Computed values

1. Ni monomer at an A step (square microfacet) on Rh(111): PBEsol distance to the nearest Rh atom (at the step's foot) 2.41 Å, Bader charge (at the step's foot) 0.16 e, magnitude of its Hirshfeld spin moment (at the step's foot) 0.24 μB